Simulation summary

1. the aqueous cleavage of the Ta-O bond of TaO(OH)2-OTaO(OH)2 (a cluster model of Ta2O5) by F⁻, 1 further explicit water, etchant at 1 mol/L, a path on which the metal first binds the new group: ωB97M-V/C-PCM//B3LYP-D4 (remark: this method missed its lab check; in ωB97M-V/SMD it lies below a neighboring minimum, so is no barrier from that side; includes the metal's uptake of water; the metal may hold too few waters; with so few waters the separated reactants lie too high, so the etchant seems too reactive; forms with a further bridge, which can be much lower, were left out) first transition-state free energy referenced to the reactants at infinite separation (tantalum–fluorine bond formation, 25 °C) -71.9 kJ mol⁻¹
2. Ni(CH3NC(CH3)NCH2)(Me-amd) adsorbed on Ni/Si-terminated NiSi(010) (axes b < a < c), Me-amd: N,N'-dimethylacetamidinate: optB88-vdW//rev-vdW-DF2 (remark: the same calculation in rev-vdW-DF2 missed its lab check; the surface itself rearranges) formation energy relative to Ni(s), CH4(g), NH3(g) and H2(g) 5.37 eV
3. cluster of 6 Au atoms on a single layer of 1T-PtSe2, unreacted with the surface: rev-vdW-DF2 (remark: the same calculation in r2SCAN+rVV10 missed its lab check; the flat form isn't level) flat-lying to heaped or upright conversion energy 0.03 eV
4. reaction MoF5(g) + 27/4 SiH2I2(g) → MoSi2(s) + 1/4 SiF4(g) + 4 SiFI3(g) + 1/2 SiHI3(g) + 13/2 H2(g): ωB97M(2) with measured sublimation enthalpies and rev-vdW-DF2's formation energy of the solid (remark: the same calculation in ωB97M-V missed its lab check) ΔH_rxn(298 K) -8.30 eV
5. non-crystalline In–Ga–Zn oxide with [In]:[Ga]:[Zn] = 2:1:3, O atom (bonded to 1 Ga and 3 Zn; 2.85 Å from the defect) at interstitial H (charge +1; as a hydroxyl; nearest metals Zn at 2.3 Å, Ga at 2.5 Å, Ga at 2.6 Å, In at 2.6 Å and In at 2.9 Å): LAK on r2SCAN geometries (remark: such values missed their lab check; a learned potential made the glass) nuclear quadrupole coupling constant C_Q of ¹⁷O -2.74 MHz
6. (CH3)3CNH2 on C6H6/Mo(110) at a precoverage of 1.7 C6H6/nm², slab cell with a surface area of 1.75 nm²: rev-vdW-DF2 (remark: this method missed its lab check on clean surfaces; the clean surface's cell may differ in width) ΔE_ads relative to the clean surface (positive = weaker adsorption) 0.20 eV
7. amorphous Ga-Zn oxide (Ga:Zn = 1:1), Ga atom (bonded to 4 O; 3.01 Å from the defect) at interstitial H (charge -1; as a hydroxyl; nearest metals Zn at 2.4 Å, Ga at 2.5 Å, Ga at 2.6 Å, Zn at 2.7 Å and Ga at 3.0 Å): LAK on r2SCAN geometries (remark: such values missed their lab check; a learned potential made the glass; metals trap two of the electrons; includes a lasting rearrangement of the glass) ⁷¹Ga quadrupole coupling C_Q (eQV_zz/h) -20.9 MHz
8. in-plane diffusion of the O interstitial within the (113) twin boundary in C54 TiSi2, cell setting with a < b < c: r2SCAN (remark: not checked against measurements) segregation energy of the defect from the TiSi2 lattice interior (negative = trapped at the boundary) -2.11 eV
9. Ge–H bond of Ge(SiH3)3–H, a SiGe cluster model, cleaved by HF2⁻ with NH4⁺ in water, extra explicit H2O: 3, etchant: 1 mol/L, preassociated, pathway: direct, no adduct: r2SCAN-D4/SMD//B3LYP-D4 (remark: this method missed its lab check) reactant-complex free energy at 25 °C, referenced to the free reactants 25.6 kJ mol⁻¹, Gibbs energy of the transition state relative to the separated reactants (2 Ge-F bonds form, Ge-H breaks and H transfer, 25 °C) 125.0 kJ/mol, Gibbs energy ΔG of the post-reactive complex relative to the reactants at infinite separation (25 °C) 24.6 kJ mol⁻¹
10. AlClI* → AlCl* + I* on Al/Cu-terminated θ-CuAl2(101): r2SCAN+rVV10//rev-vdW-DF2 (remark: the same calculation in rev-vdW-DF2 missed its lab check) intrinsic activation energy of the surface step, from the adsorbed reactant 0.20 eV
11. bare W(110) slab, Sn atom (bonded to 4 N, and to 3 W of the surface) of intact adsorbed Sn(NMe2)4, areal coverage of 0.88 per square nanometer: RPBE ΔSCF on r2SCAN+rVV10 geometries (remark: not checked against measurements; at best metastable, as a reacted form is lower) core-level Sn 3d5/2 binding-energy shift (relative to Sn bonded to 4 N in gaseous Sn(NMe2)4, after adding the adsorbate-free surface's work function) -1.20 eV
12. uncharged 180° domain wall in SnS-type GeSe monolayer, at +4% strain along the armchair axis with the other axis held, started on a row with an upper metal, two walls per 10 cells: LDA (remark: not checked against measurements; the wall may be at a saddle, and functionals differ widely) σ_DW (negative if stripe domains are more stable) 61.58 meV/Å, DW width, steepest-gradient estimate between rows 7.4 Å, maximum polar displacement between domain walls normalized to the single-domain value 0.97